[SevenNet-l3i5 (machine-learned potential)] Ba2MnGa2O6 (R-3m): G_H = 15.81 GPa, isotropic Young's modulus in the Voigt–Reuss–Hill (VRH) scheme = 44.13 GPa, elastic constant C11 = 164.2 GPa, elastic constant C12 = 63.06 GPa, elastic constant C13 = 29.12 GPa, elastic constant C33 = 97.95 GPa